DFT results

We ran DFT-PBEsol on Sn₄Ge₂Se₃Te₃ (P3m1) and found that its formation energy is -0.29 eV/atom.

When WTiC (P3m1) is calculated with MACE-MPA-0 (machine-learned potential), the min. optical phonon freq. at Γ (imag. as negative) is 159.9 cm⁻¹.

When WZr₂SnSe₈ (P3m1) is calculated with rev-vdW-DF2, the cell volume per atom is 24.1 A^3/atom.

When ordered Ba₀.₅Sr₀.₅ZrO₃ (P4/mmm) (+1.2% isotropic strain within the (001) plane) is calculated with PBE0@PBE, the computed smallest direct gap is 6.041 eV.